HSE06 run on Hf2ZrSiO8 [P-42m] (remark: doubtful: two programs disagree under PBEsol) finished: k at 193 nm = 0.060
PET-MAD-S 1.6 (machine-learned potential) run on Cd6S3SeTe2 [#8] (remark: without LO-TO splitting) finished: highest optical phonon frequency at Γ = 271 cm-1
r2SCAN run on sodium octafluorotantalate [#15], +2% (100) biaxial strain finished: largest F–ligand distance in the first coordination shell = 2.542 Å, out-of-plane strain ε⊥ for the (100) orientation = -1.432 %
PBEsol run on AgTl5 [#123] finished: average volume per atom = 26.3 Å3/atom